Calculated properties

Zr2Nb2Fe4AsP3 (No. 6)
functional: MS0
remark: doubtful: it includes the strain energy of another functional's geometry
formation energy per atom: -0.80 eV atom⁻¹

Cd3ZnS3Te (Cm)
functional: r²SCAN+SOC
remark: doubtful: it includes the strain energy of another functional's geometry
formation energy per atom: -0.73 eV atom⁻¹

Mg4Cd5HgTe10 (C222)
functional: r²SCAN
formation energy per atom: -0.72 eV atom⁻¹

Sc5Bi (No. 65)
functional: r²SCAN
formation energy per atom: -0.26 eV atom⁻¹

TiNb2CN2 (No. 139)
functional: r²SCAN+SOC
remark: doubtful: it includes the strain energy of another functional's geometry
formation energy per atom: -1.21 eV atom⁻¹

TaNb5B8 (No. 5)
functional: GGA-PBEsol
formation energy per atom: -0.85 eV atom⁻¹

Ti6RhCu (I4/mmm)
functional: DFT-LDA
remark: doubtful: it includes the strain energy of another functional's geometry
formation energy per atom: -0.24 eV atom⁻¹

Ca2LaZn2Ga2 (R-3m)
functional: GGA-PBEsol
formation energy per atom: -0.42 eV atom⁻¹